Computed values

| Compound | Symmetry | Case | Functional | Remark | Work function φ [eV] |
|---|---|---|---|---|---|
| InAuSc | P6_3/mmc | (10-10) surface plane, 16.5 Å thick film | HSE06 | - | 3.0 |
| Mg2Rh2Si | P4/mbm | (100) surface, 12.1 Å film | r²SCAN | - | 3.7 |
| Ti2Ag | I4/mmm | (101) surface, 14.1 Å film | r2SCAN+SOC | - | 3.4 |
| Bi4Ti | C2/c | (0 0 1) surface plane, 6.8 Å thick film | r2SCAN+SOC | doubtful: the cells may differ in a second way, such as a distortion that only some of them made, so their differences needn't come from the stated change | 4.2 |